Simulation summary

| Formula | Space group | Method | Remark | Calculated VBM–CBM gap [eV] |
|---|---|---|---|---|
| cubic TaMnFe4 | F-43m | r2SCAN | - | 0.0 |
| monoclinic iron(II) hydroxychloride | P21/c | HSE06 | - | 3.4 |
| Eu5Mn2O12 | C2/m | r2SCAN | - | 0.0 |
| orthorhombic CsMoF6 | Immm | HSE06 | - | 2.2 |
| hexagonal VRuAs | P-62m | r2SCAN | - | 0.0 |
| orthorhombic La3Sb2O | Pnma | r2SCAN+rVV10 | - | 0.0 |
| triclinic C10H24Ga2I6P2 | P-1 | HSE06 | - | 4.3 |
| orthorhombic trisodium dithiophosphate | Pbca | HSE06 | - | 4.7 |
| orthorhombic TiCl2F | Immm | HSE06 | - | 2.6 |
| GaSn4 | C2/m | HSE06 | - | 0.0 |
| Gd3Cu2CmO8 | P4mm | r2SCAN | - | 0.0 |
| orthorhombic CsEr3Se5 | Pnma | HSE06 | 4f levels left out | 2.2 |
| trigonal yttrium trifluoride | P-3c1 | HSE06 | - | 10.0 |
| tetragonal Ba3Fe2O5Te | P4/mmm | HSE06 | - | 1.2 |
| NaLi2TaO4 | I-42m | HSE06 | - | 6.5 |
| hexagonal AmZn3As3 | P63/mmc | HSE06 | - | 0.0 |